Simulation summary

When the second intermediate in the aqueous cleavage of the Si-Si bond of SiH(SiH3)(OH)-SiH3 (a cluster model of silicon) by HF2⁻ (3 further explicit waters, etchant at 1 mol/L, associative path; at this point: with the bond broken and a new group on the center) is calculated with ωB97M-V/SMD//B3LYP-D4, the q_IAO(central Si) is 1.27 e, the IAO-derived partial atomic charge on the Si being displaced is -0.27 e and the Wiberg index of the Si–F bond just formed is 0.59.
We ran ωB97M-V/SMD//B3LYP-D4 on the third transition state in the aqueous cleavage of the Si-Ge bond of Si(GeH3)2(OH)-GeH3 (a cluster model of SiGe) by HF2⁻ (3 further explicit waters, etchant at 1 mol/L, associative path; at this point: H transfer) and found that its q_IAO(central Si) is 1.17 e and its IAO-derived partial atomic charge on the Ge being displaced is -0.39 e.
We ran ωB97M-V/SMD//B3LYP-D4 on the second transition state in the aqueous cleavage of the Si-Si bond of SiH-Si under the dimer of a nine-atom cage cut from Si(100) and capped with H (a cluster model of silicon) by HF2⁻ (3 further explicit waters, etchant at 1 mol/L, direct path with no adduct; at this point: 2 H transfers) and found that its q_IAO(central Si) is 0.74 e and its IAO-derived partial atomic charge on the Si being displaced is -0.13 e.
We ran ωB97M-V/SMD//B3LYP-D4 on the second intermediate in the aqueous cleavage of the Si-Si bond of SiH(OSiH3)2-SiH3 (a cluster model of silicon's native oxide) by HF2⁻ (3 further explicit waters, etchant at 1 mol/L, associative path; at this point: with the bond broken and a new group on the center) and found that its q_IAO(central Si) is 1.74 e, its IAO-derived partial atomic charge on the Si being displaced is -0.28 e and its Wiberg index of the Si–F bond just formed is 0.61.
When the fourth transition state in the aqueous cleavage of the Si-N bond of SiF3-NHSiH3 (a cluster model of silicon nitride) by H3PO4 (3 further explicit waters, etchant at 1 mol/L, associative path; at this point: Si-N breaks and 3 H transfers) is calculated with ωB97M-V/SMD//B3LYP-D4, the q_IAO(central Si) is 2.02 e and the IAO-derived partial atomic charge on the N being displaced is -1.03 e.
When the third transition state in the aqueous cleavage of the Si-Si bond of SiHF2-SiH3 (a cluster model of silicon) by OH⁻ (3 further explicit waters, etchant at 1 mol/L, associative path; at this point: 2 H transfers) is calculated with ωB97M-V/SMD//B3LYP-D4, the q_IAO(central Si) is 1.77 e and the IAO-derived partial atomic charge on the Si being displaced is -0.26 e.
When the second intermediate in the aqueous cleavage of the Si-Si bond of Si(SiH3)2(OH)-SiH3 (a cluster model of silicon) by F⁻ with NH4⁺ (3 further explicit waters, etchant at 1 mol/L, its parts already together, associative path; at this point: with the bond broken and a new group on the center) is calculated with ωB97M-V/SMD//B3LYP-D4, the q_IAO(central Si) is 1.08 e, the IAO-derived partial atomic charge on the Si being displaced is -0.20 e and the Wiberg index of the Si–F bond just formed is 0.57.
When the fourth transition state in the aqueous cleavage of the Si-Sn bond of SiF3-SnH3 (a cluster model of SiGeSn) by F⁻ (3 further explicit waters, etchant at 1 mol/L, associative path; at this point: 2 H transfers) is calculated with ωB97M-V/SMD//B3LYP-D4, the q_IAO(central Si) is 2.05 e and the IAO-derived partial atomic charge on the Sn being displaced is 0.11 e.
We ran ωB97M-V/SMD//B3LYP-D4 on the third transition state in the aqueous cleavage of the Si-C bond of Si(OH)3-C(SiH3)3 (a cluster model of SiC or SiCO) by HF (3 further explicit waters, etchant at 1 mol/L, associative path; at this point: 3 H transfers) and found that its q_IAO(central Si) is 2.01 e and its IAO-derived partial atomic charge on the C being displaced is -1.52 e.
When the second intermediate in the aqueous cleavage of the Si-Si bond of Si(SiH3)F2-SiH3 (a cluster model of silicon) by H2F3⁻ (3 further explicit waters, etchant at 1 mol/L, associative path; at this point: with the bond broken and a new group on the center) is calculated with ωB97M-V/SMD//B3LYP-D4, the q_IAO(central Si) is 1.65 e and the IAO-derived partial atomic charge on the Si being displaced is -0.27 e.
We ran ωB97M-V/SMD//B3LYP-D4 on the third transition state in the aqueous cleavage of the Si-H bond of SiH-H on an edge of a ten-atom cage cut from silicon and capped with H, as on a (100) face (a cluster model of silicon) by OH⁻ (3 further explicit waters, etchant at 1 mol/L, associative path; at this point: H transfer) and found that its q_IAO(central Si) is 0.74 e and its IAO-derived partial atomic charge on the H being displaced is -0.44 e.
When the second intermediate in the aqueous cleavage of the Si-C bond of Si(OH)3-C(SiH3)3 (a cluster model of SiC or SiCO) by HF (3 further explicit waters, etchant at 1 mol/L, associative path; at this point: with the bond broken and a new group on the center) is calculated with ωB97M-V/SMD//B3LYP-D4, the q_IAO(central Si) is 2.01 e, the IAO-derived partial atomic charge on the C being displaced is -1.51 e and the Wiberg index of the Si–F bond just formed is 0.62.